Calculations on Mg5ZnSe3Te3 (P3m1) (-1.5% biaxial strain in the (11-20) plane) with DFT-r2SCAN yield a hole mass (harmonic mean over directions) of 0.400 m_e, an energy relative to the unstrained cell of 2.811 meV/atom and a mean in-plane stress, positive in tension of -1.018 GPa.
With LMBJ, we obtain for PbMn2F6 (P-31m) (remark: doubtful) a hole mass (harmonic mean over directions) of 6.258 m_e.
With DFT (LDA), we obtain for C6HF5O (Cc) (-3% strain along the [100] axis, no transverse cell relaxation) (remark: doubtful) a hole mass (harmonic mean over directions) of 5.945 m_e.
Calculations on C10H8I2N2Pt (C2/c) (pressurized to 2 GPa) with r2SCAN+D3(BJ)-ATM yield a hole mass (harmonic mean over directions) of 2.248 m_e.
With DFT-PBEsol, we obtain for lithium aluminate (P63/mmc) (pressurized to 8 GPa) a hole mass (harmonic mean over directions) of 1.228 m_e.
With PBEsol+D3(BJ), we obtain for MgHgZnCdS4 (Cm) a hole mass (harmonic mean over directions) of 0.314 m_e.
Calculations on MgAl2O4 (R3m) (-3.6% uniaxial strain along [11-20], other dimensions held) with DFT-PBEsol (remark: doubtful) yield a hole mass (harmonic mean over directions) of 1.742 m_e.
With DFT-r2SCAN, we obtain for MgPbS3SeSn2 (Cm) a hole mass (harmonic mean over directions) of 0.192 m_e.
Calculations on CuAu-ordered GaInP2 (biaxially strained by -1.2% in the (001) plane) with mBJ yield a hole mass (harmonic mean over directions) of 0.280 m_e.
With rVV10, we obtain for C18H24N2O4 (P-1) (pressurized to 2 GPa) (remark: doubtful) a hole mass (harmonic mean over directions) of 1.402 m_e.
Calculations on sodium perrhenate (I41/amd) with DFT-PBEsol yield a hole mass (harmonic mean over directions) of 2.845 m_e, an elastic constant C11 of 40.41 GPa, an elastic constant C12 of 9.05 GPa, an elastic constant C13 of 31.12 GPa and an elastic constant C33 of 47.03 GPa.
Calculations on O6Sr2TiZr (Fm-3m) with DFT-PBEsol (remark: doubtful) yield a hole mass (harmonic mean over directions) of 1.197 m_e.
Calculations on Fr2LiNaS2 (P-4m2) with DFT-PBEsol yield a hole mass (harmonic mean over directions) of 1.244 m_e, a shear modulus (Hill average) of 12.17 GPa, a Young's modulus (Hill average) of 31.01 GPa, an elastic constant C11 of 40.39 GPa and an elastic constant C12 of 14.97 GPa.
Calculations on GaIn3P4 (Amm2) ((001) plane strained biaxially by +2.25%, remaining dimensions unchanged) with GLLB-SC yield a hole mass (harmonic mean over directions) of 0.191 m_e.
Calculations on Rb2UO4 (Cmmm) with DFT-r2SCAN yield a hole mass (harmonic mean over directions) of 3.173 m_e.
With DFT-PBEsol, we obtain for Zn2SnSiO6 (R3) (on the lattice of Zn2SnGeO6) (remark: doubtful) a hole mass (harmonic mean over directions) of 2.552 m_e.
Calculations on S7SeSn3Zr (R3m) with DFT-PBEsol yield a hole mass (harmonic mean over directions) of 0.912 m_e.
With DFT-PBEsol, we obtain for tantalum(V) nitride (Cmcm) a hole mass (harmonic mean over directions) of 0.527 m_e.
With DFT-r2SCAN, we obtain for wadsleyite (Mg2SiO4) (Imma) (+3.6% biaxial strain in the (001) plane, other dimensions held) (remark: doubtful) a hole mass (harmonic mean over directions) of 2.215 m_e.
Calculations on Au2S2SeSn (Cmc21) with BEEF-vdW (remark: doubtful: it relaxed to a cell whose proportions differ from the given one's by over 8%) yield a hole mass (harmonic mean over directions) of 1.452 m_e.
Calculations on CaTiAs2O8 (P-3) with optB86b-vdW (remark: doubtful) yield a hole mass (harmonic mean over directions) of 3.462 m_e.
Calculations on Al5As2B2P5 (Imm2) with BLYP yield a hole mass (harmonic mean over directions) of 0.422 m_e.
With rSCAN, we obtain for Si (C2/m) (+2.4% biaxial strain in the (010) plane) a hole mass (harmonic mean over directions) of 0.245 m_e. When unstrained Si (Fd-3m) is measured, the hole mass is 0.49 m_e (300 K).
Calculations on C2SiTi (P-4m2) with HISS (remark: doubtful) yield a hole mass (harmonic mean over directions) of 1.271 m_e.
Calculations on CdSiP2 (I-42d) (-0.75% biaxial strain in the (001) plane) with DFT-PBEsol yield a hole mass (harmonic mean over directions) of 0.269 m_e, an energy relative to the unstrained cell of 0.844 meV/atom and a mean in-plane stress, positive in tension of -0.795 GPa. Measurements on unstrained CdSiP2 (chalcopyrite, I-42d) find a hole mass of 0.7 m_e.
Calculations on scheelite-type CaMoO4 (I41/a) with DFT-PBEsol (remark: doubtful) yield a hole mass (harmonic mean over directions) of 2.106 m_e.
Calculations on Zn2SSe (Cm) (+0.5% uniaxial strain along [100]) with DFT-PBEsol yield a hole mass (harmonic mean over directions) of 0.352 m_e, an energy relative to the unstrained cell of 0.114 meV/atom and a uniaxial stress, positive in tension of 0.422 GPa.
With rev-vdW-DF2, we obtain for Mo3S2Te6W (Imm2) (biaxially strained by +0.5% in the (010) plane) a hole mass (harmonic mean over directions) of 1.492 m_e, an energy relative to the unstrained cell of 0.564 meV/atom and a mean in-plane stress, positive in tension of 0.843 GPa.
With WC, we obtain for Li2Ta2SeTe3 (P3m1) a hole mass (harmonic mean over directions) of 0.815 m_e.
Calculations on CTe2 (P42/mnm) with r2SCAN+D4 yield a hole mass (harmonic mean over directions) of 0.537 m_e.
With DFT-PBEsol, we obtain for NbO10SbTa2 (Pm) (biaxially strained by +1.5% in the (010) plane) (remark: doubtful) a hole mass (harmonic mean over directions) of 5.007 m_e.
Calculations on C28H24N2O4Se4 (P-1) with BLYP+D3 (remark: doubtful) yield a hole mass (harmonic mean over directions) of 5.491 m_e.